According to transition-state theory on r²SCAN+rVV10, the reaction O-H* + InMe3 → O-InMe2* + CH4 (first ligand exchange) on dried amorphous SiO2, with strained, exposed Si and 1.4 free OH per nm² (1.45 nm² surface cell) (remark: this method missed its lab check on barriers; may bind too strongly, as part of the slab is held; one patch of a glass that a learned potential made) has a decadic logarithm of the unimolecular rate constant (s⁻¹) for reaction of the adsorbed complex at 100 °C of 7.2, a decadic logarithm of the unimolecular rate constant (s⁻¹) for reaction of the adsorbed complex at 200 °C of 8.2, a decadic logarithm of the unimolecular rate constant (s⁻¹) for reaction of the adsorbed complex at 300 °C of 8.9 and a decadic logarithm of the unimolecular rate constant (s⁻¹) for reaction of the adsorbed complex at 400 °C of 9.4.